DFT results

| crystal | space group | theory | remark | result |
|---|---|---|---|---|
| Y2CrC2 | C2/m | DFT (r2SCAN) | - | field gradient Vzz (Cr) -11.5 ×10²¹ V/m²; field gradient's asymmetry (Cr) 0.93; quadrupole coupling size (Cr) 41.8 MHz; highest NQR line (Cr) 23.7 MHz |
| LiSr2Co2N3 | C2/c, #15 | DFT (r2SCAN) | - | computed least direct gap 0.75 eV |
| MnRhPdGa | I-4m2, #119 | DFT (r2SCAN) | - | shear modulus 71.8 GPa; Young's modulus 190 GPa; Poisson ratio 0.32; density 9.85 g/cm³; hydrostatic bulk modulus 178 GPa; universal anisotropy index 0.92 |
| La2Mg4CuAu | Amm2, #38 | DFT (r2SCAN) | metallic, and in good metals electrons carry most of the heat | bulk over shear modulus 1.94; longitudinal sound speed 4.01 km/s; transverse sound speed 2.22 km/s; mean sound speed 2.47 km/s; Debye temperature 254 K; minimum lattice thermal conductivity 0.56 W/(m K) |
| Na2MnCr2O6 | C2/m | r²SCAN+U | - | nearest neighbours (Mn–O) 1.91 Å; nearest neighbours (Cr–O) 1.99 Å; nearest neighbours (Na–O) 2.36 Å |
| TlNpCl5 | C2/c | r²SCAN+rVV10 | - | sizes of spin moments (with spin-orbit coupling, Np) 2.68 μB |
| AgCuSbO4 | Imma | DFT (r2SCAN) | - | electron mass (along b) 0.25 m_e; electron mass (along a) 0.33 m_e; electron mass (along c) 0.34 m_e |
| YIn7 | Fm-3m, #225 | DFT (r2SCAN) | - | colour CIELAB (L*) 92; colour CIELAB (a*) 0.00; colour CIELAB (b*) 2; colour CIELAB (C*) 2 |
| Sr4Hf3O10 | Cmce, #64 | DFT (r2SCAN) | - | electron mass (along a) 0.58 m_e; electron mass (along c) 0.88 m_e; electron mass (along b) 1.7 m_e |
| Hf3Rh5 | Pbam, #55 | DFT (r2SCAN) | - | states at Fermi level with spin-orbit coupling 0.40 per eV per atom; cohesive energy with spin-orbit coupling 6.49 eV/atom |
| Ba2Cd(HPO4)2(H2PO4)2 | P21/c, #14 | DFT (r2SCAN) | - | electrons per atom (filled shells, Ba 5p) 6.0; band centre from the valence band top (filled shells, Ba 5p) -10.15 eV; electrons per atom (filled shells, Cd 4d) 10; band centre from the valence band top (filled shells, Cd 4d) -5.58 eV; electrons per atom (filled shells, H 1s) 0.4; band centre from the valence band top (filled shells, H 1s) -7.67 eV |
| Na2CaCdAs2 | Pmc21, #26 | r²SCAN shifted to the HSE06 gap | - | refractive index at 589 nm (along a) 3.63; refractive index at 589 nm (along b) 3.52; refractive index at 589 nm (along c) 3.54 |